{"formula": "oxidative addition reaction Rh(Me-amd)(CO)(g) + H2O(g) → RhH(Me-amd)(OH)(CO)(g)", "case": "Me-amd: N,N'-dimethylacetamidinate", "xc": "transition-state theory with Eckart tunneling on PW6B95-D3(BJ)//ωB97X-D3(BJ)", "remark": "the same calculation in ωB97M-V missed its lab check on rates; may be far slower at low pressure", "decadic logarithm of the reaction rate constant in cm³ per molecule per second at 100 °C in the high-pressure limit": -17.5, "decadic logarithm of the reaction rate constant in cm³ per molecule per second at 200 °C in the high-pressure limit": -16.8, "decadic logarithm of the reaction rate constant in cm³ per molecule per second at 300 °C in the high-pressure limit": -16.2, "decadic logarithm of the reaction rate constant in cm³ per molecule per second at 400 °C in the high-pressure limit": -15.8}
{"formula": "bare tetragonal SrTiO3(001), TiO2-ended", "case": "etch step *OH + *OH → *O + H2O(g) (H2O forming from OH and a neighbouring OH; once the site has reacted with 2 HBr), 1.21 nm² cell", "xc": "ωB97M-V//r2SCAN+rVV10", "remark": "not checked against measurements; other bonds change too; the initial surface may have a lower form", "ΔE to separated products, best site found [eV]": 1.56}
{"formula": "a-In–Ga–Zn–O with cation ratio In:Ga:Zn = 3:1:2", "case": "In atom (neighbours O at 2.10, 2.16, 2.18, 2.19 and 2.20 Å; nearest metal Ga at 2.97 Å; 2.5 Å from the defect) at an O vacancy (charge +1; the missing O was bonded to 1 In, 1 Ga and 2 Zn; nearest metals Zn at 2.1 Å, Zn at 2.1 Å, In at 2.5 Å, Ga at 2.9 Å and Ga at 3.2 Å)", "xc": "LAK on r2SCAN geometries", "remark": "not checked against measurements; a learned potential made the glass; it may ionize in a larger cell; the isotropic part lacks core polarization; this form is never the stable one in HSE06", "isotropic hyperfine constant A_iso of ¹¹⁵In [MHz]": 173, "principal value of A(¹¹⁵In) with the smallest magnitude [MHz]": 167, "middle eigenvalue of the In-115 hyperfine matrix (ordered by magnitude) [MHz]": 168, "principal value of A(¹¹⁵In) with the largest magnitude [MHz]": 183}
{"formula": "the aqueous cleavage of the Ge-Si bond of GeH2(SiH3)-SiH3 (a cluster model of SiGe) by HCl", "case": "3 further explicit waters, etchant at 1 mol/L, its parts already together, direct path with no adduct", "xc": "PBE0-D3(BJ)/SMD//B3LYP-D4", "remark": "this method missed its lab check; ωB97M-V's barriers for Ge and SiGe are far above those from measured etch rates", "ΔG‡(25 °C, largest rise from reactants or any earlier minimum) [kJ/mol]": 151.7, "log10 of the per-bond transition state theory rate in s⁻¹ at 25 °C with 1 M preformed etchant complex": -13.8}
{"formula": "β-MoSi2", "case": "substitutional Bi on the Si site", "xc": "r2SCAN with HSE06 band edges + a hydrogenic model with r2SCAN's band mass", "remark": "an unsure finite-size correction; spin-orbit coupling matters here, and is left out; this method missed its lab check", "transition level ε(+1/0) measured from the VBM [eV]": 0.54, "transition level ε(+1/0) measured down from the CBM [eV]": 0.00}
{"formula": "pristine Ru(0001)", "case": "reaction [C2H5O]* + HfCp(NMe2)3 → NMe2* + [C2H5O]Hf(C5H5)(NMe2)2 (HfCp(NMe2)3 = (cyclopentadienyl)tris(dimethylamido)hafnium) at a full inhibitor layer of ethanol (bound by EtOH → C2H5O* + ½ H2; 5.7 per nm²), less one molecule per cell,, supercell area of 1.57 nm²", "xc": "r2SCAN+rVV10", "remark": "not checked against measurements; the separated products may be too high", "reaction energy between isolated reactants and isolated products [eV]": 0.34}
{"formula": "a single Cu adatom on 4H-SiC(0001), with one H on each top Si atom", "xc": "rev-vdW-DF2", "remark": "the same calculation in r2SCAN+rVV10 missed its lab check on barriers", "ΔE_hop, easy direction [eV]": 0.037}
{"formula": "β-Ga2O3", "case": "substitutional Cu on the Ga site, most stable configuration of each charge state", "xc": "HSE06", "remark": "the supercell may bias an open shell's anisotropy; not checked against measurements", "lowest principal value of the elastic dipole tensor for q = -1, E_F = E_VBM (positive = expansive) [eV]": 1.7, "intermediate principal component of the defect elastic dipole in charge state -1, Fermi energy at the valence-band maximum, positive for a defect that expands the host [eV]": 3.6, "maximum eigenvalue of the elastic dipole tensor P_ij for q = -1 and E_F = E_VBM (positive = expansive) [eV]": 6.0}
{"formula": "gas-phase oxidative insertion of Rh(acac) into H2 to give RhH2(acac)", "case": "acac: acetylacetonate", "xc": "PBE0-D3(BJ)//ωB97X-D3(BJ)", "remark": "the same calculation in ωB97M-V missed its lab check on transition metals' reaction enthalpies; a ground state's spin is unsure; a species has a lower, rearranged form", "enthalpy of reaction at 298 K [kJ/mol]": -72.5}
{"formula": "amorphous Ga-Zn oxide (Ga:Zn = 1:2)", "case": "48 Zn atoms, defect-free, quenched sample 1", "xc": "r2SCAN with semicore states", "remark": "such values missed their lab check; a learned potential made the glass", "average magnitude of the ⁶⁷Zn quadrupole coupling constant C_Q over all Zn atoms [MHz]": 22.2, "⁶⁷Zn QCC C_Q (mean magnitude over the 41 atoms with oxygen coordination number 4) [MHz]": 21.7, "⁶⁷Zn QCC C_Q (mean magnitude over the 6 atoms with oxygen coordination number 5) [MHz]": 20.1}
{"formula": "(10-14) facet of MgCl2", "case": "top Mg atom (originally bonded to 5 Cl) carrying 1 Br (the surface has 1 Cl fewer), cell area 1.56 nm²", "xc": "r2SCAN+rVV10", "Mg Bader charge [e]": 1.73, "outward displacement of the Mg atom [Å]": 0.02, "minimum Mg-surface bond length [Å]": 2.39, "residual coordination number of the Mg atom to the surface": 4}
{"formula": "C", "sg": "Fd-3m", "case": "I on C's site, charge +1, no free-carrier scattering, 1e20 defects/cm³, 300 K, relaxation-time approximation", "xc": "HSE06 (partly with r2SCAN force constants) + T-matrix and Boltzmann transport", "remark": "the same calculation in r2SCAN missed its lab check on dopants that give free carriers; from a small supercell, whose images affect the defect strongly; the force constants are rough", "cut-off frequency below which phonon modes account for 50% of the lattice heat conduction [THz]": 11, "phonon MFP at 50% thermal conductivity accumulation [nm]": 120}
{"formula": "NiSi2", "sg": "Fm-3m", "xc": "r2SCAN + defect scattering theory", "remark": "not checked against measurements; this defect holds the excess only below a site fraction of about 8e-03 at 400 °C; the real crystal may never be dilute in its defects", "ρ_0 per at.% excess Ni (dilute limit, Si vacancies) [μΩ-cm]": 43.5}
{"formula": "the gas-phase reaction SiH3(NCO) → SiH2 + HNCO", "xc": "transition-state theory on r2SCAN-D4//PBE0-D3(BJ)", "remark": "not checked against measurements; the saddle lies below the separated products", "base-10 logarithm of the high-pressure limiting rate constant (in s⁻¹) at 200 °C": -21.1, "base-10 logarithm of the high-pressure limiting rate constant (in s⁻¹) at 300 °C": -15.0, "base-10 logarithm of the high-pressure limiting rate constant (in s⁻¹) at 400 °C": -10.7}
{"formula": "gaseous IrClBr2⁺", "case": "quartet, cation of: dibromochloroiridium", "xc": "ωB97X-D3(BJ)", "remark": "a ground state's spin is unsure", "R_Ir–Cl [Å]": 2.150, "shortest distance from the central iridium atom to a ligand bromine atom [Å]": 2.238, "longest center-to-ligand Ir–Br distance [Å]": 2.272, "angle subtended at Ir by two Br atoms [°]": 105, "smallest ∠(Br–Ir–Cl) [°]": 108, "maximum bond angle θ(Br-Ir-Cl) [°]": 147}
{"formula": "amorphous In-Ga-Zn oxide (In:Ga:Zn = 5:1:6)", "case": "O atom (bonded to 3 In and 1 Ga; to 2 In and 1 Ga without the defect; 3.46 Å from the defect) at interstitial H (charge +1; as a hydroxyl; nearest metals Zn at 2.5 Å, In at 2.5 Å, Ga at 2.6 Å, Zn at 2.7 Å and Zn at 3.0 Å)", "xc": "HSE06 on r2SCAN geometries", "remark": "such values missed their lab check; a learned potential made the glass; includes a lasting rearrangement of the glass", "nuclear quadrupole coupling constant C_Q of ¹⁷O [MHz]": -3.81}
{"formula": "gas-phase reaction GeCl3(OSiH3) → GeCl3 + OSiH3", "xc": "PBE0-D3(BJ)", "remark": "not checked against measurements", "bond dissociation energy at 298 K (as an enthalpy) [kJ/mol]": 400.4, "entropy change of the reaction at 298 K and 1 bar [J/(mol K)]": 159}
{"formula": "5-layer stack of MoS2 in AbA BaB CbC BaB AbA stacking", "case": "stacking sequence read from the bottom up, capital letters denote anions", "xc": "HSE06 on r2SCAN+rVV10 geometries", "remark": "not checked against measurements", "E_v(Γ) vs. top-surface vacuum level [eV]": -5.775, "wavefunction weight on layer 1 from the bottom at the valence band edge E_v [%]": 6, "wavefunction weight on layer 2 from the bottom at the valence band edge E_v [%]": 26, "wavefunction weight on layer 3 from the bottom at the valence band edge E_v [%]": 36, "wavefunction weight on layer 4 from the bottom at the valence band edge E_v [%]": 26, "wavefunction weight on layer 5 from the bottom at the valence band edge E_v [%]": 6}
{"formula": "GaN (wurtzite), Li content 4.17% and Zr content 8.33% of cation sites", "case": "zero pressure, one Ga42Zr4Li2N48 SQS", "xc": "r2SCAN+rVV10", "remark": "the same calculation in HSE06 missed its lab check", "computed band gap E_g (counting any defect levels) [eV]": 1.94}
{"formula": "gas-phase dissociation [(TaF5)2]⁻ → TaF5⁻ + TaF5", "xc": "ωB97M-V//ωB97X-D3(BJ)", "remark": "not checked against measurements", "dissociation energy D_0 [eV]": 2.06}
{"formula": "F in place of O in a stack of (001) monoclinic HfO2 between (001) TaC electrodes", "case": "distance to the outermost electrode plane 8.9 Å, interface 1, in HfO2 (monoclinic), coordination 3 Hf, sheet density 7.5×10¹³ cm⁻²", "xc": "LAK", "remark": "one site in one model; not checked against measurements", "E^f at E_F of the metal electrode, vs. F2 and O2 molecules [eV]": 1.18}
{"formula": "the aqueous half-reaction [RuF2(OH)2(H2O)2] + e⁻ ⇌ [RuF2(OH)2(H2O)2]⁻", "xc": "PBE0-D3(BJ)/SMD//B3LYP-D4 with 12 explicit outer waters", "remark": "the method's mean absolute error on like measurements is 0.19 V", "E° vs SHE [V]": 0.41}
{"formula": "orthorhombic Hf0.5Zr0.5O2 between TiN(111) electrodes", "case": "model's 3 O atoms bonded to three Ti and one Hf in the orthorhombic Hf0.5Zr0.5O2 in a stack", "xc": "PBEsol on r2SCAN geometries", "remark": "atoms' shifts narrowly missed their lab check; one small model of the interface; the stack's own moments are left out; the shift's zero is unsure by a few tenths of an eV", "mean initial-state O 1s binding-energy shift (relative to the mean line 3 to 5.5 Å from the metal in the orthorhombic Hf0.5Zr0.5O2) [eV]": 0.14, "lowest initial-state O 1s binding-energy shift (relative to the mean line 3 to 5.5 Å from the metal in the orthorhombic Hf0.5Zr0.5O2) [eV]": 0.12, "highest initial-state O 1s binding-energy shift (relative to the mean line 3 to 5.5 Å from the metal in the orthorhombic Hf0.5Zr0.5O2) [eV]": 0.16}
{"formula": "diamond cubic Si", "sg": "Fd-3m", "case": "Au on Si's site next to Te on Si's site, net spin 1 μB at charge 0 and 0 μB at charge -1", "xc": "HISS", "remark": "such values missed their lab check", "full width at half maximum of the emission band at 0 K for electron capture at charge 0 [eV]": 0.11, "PL FWHM (0 K, hole capture, initial charge -1) [eV]": 0.12}